Computed values

Compound, Symmetry, System, Functional, Result
Cu3Ta2Ti2, P3m1, -, HISS, calculated band gap 0.00 eV
Te6TiVZr, Cm, (001)-plane biaxial strain: +0.8%, MS-PBEl, density of states N(E) averaged over approximately E_F ± 0.2 eV 0.303 states/eV per atom; spin polarisation near the Fermi level 28.29 %; largest on-site spin moment 1.763 μ_B
AgCu2Mn, R-3m, at p = 15 GPa, PBEsol+DMFT, largest long-lived d-shell local moment in the paramagnetic state 3.523 μ_B; largest instantaneous d-shell magnetic moment 3.652 μ_B
CoFe2Pd, I4/mmm, -, vdW-DF2, density of states N(E) averaged over approximately E_F ± 0.2 eV 1.070 states/eV per atom; average electron speed at the Fermi level 2.844 10⁵ m/s; spin polarisation near the Fermi level -71.87 %; largest on-site spin moment 2.767 μ_B